Simulation summary

[DFT (LDA)] wz-Al₀.₆₇Sc₀.₃₃N:Ca,Ti with 8.33% Ca and 8.33% Ti as percentages of all cation sites, stress-free, one quasi-random Al24Sc16Ti4Ca4N48 cell (remark: the same calculation in HSE06 missed its lab check): calculated E_g (counting any defect levels) = 1.7 eV
[DLPNO-CCSD(T)/CBS//B3LYP-D4 plus ωB97M-V/SMD solvation] aqueous silicon–hydrogen bond oxidation in the Si(SiH₃)₃–H cluster model of Si with H₂O₂ as the oxidizer, 2 further explicit waters, etchant at 1 mol/L, multistep oxidation (remark: this method missed its lab check): Gibbs energy change ΔG for forming the prereaction complex from the separated reactants at 25 °C = 28.7 kJ mol⁻¹, first transition-state free energy referenced to the reactants at infinite separation (silicon–oxygen bond formation, 25 °C) = 135.8 kJ mol⁻¹, Gibbs free energy of the intermediate (adduct) relative to the separated reactants at 25 °C = 128.7 kJ mol⁻¹, ΔG(isolated reactants → TS2) at 25 °C (H-O forms while Si-H and O-O break in TS2) = 144.5 kJ mol⁻¹, free energy of the product complex with respect to the isolated reactants at 25 °C = -388.6 kJ mol⁻¹
[DFT-r2SCAN] SnGeSSe monolayer of the SnS structure type whose top side carries Ge and S and whose bottom side carries Sn and Se, in a form with no polar shift, on the polar form's lattice (remark: not checked against measurements): total energy with respect to the polar structure = 758.50 meV per 4-atom cell
[ωB97M-V/SMD//B3LYP-D4] third transition state in the aqueous cleavage of the Si-O bond of Si(OH)3-OB(OH)3⁻ (a cluster model of borosilicate glass) by two HF, 3 further explicit waters, etchant at 1 mol/L, its parts already together, associative path; at this point: Si-O breaks: bond order (Wiberg) of the Si–O linkage to the departing fragment = 0.21, central Si atomic charge (IAO) = 1.95 e, leaving O atom charge (IAO) = -0.75 e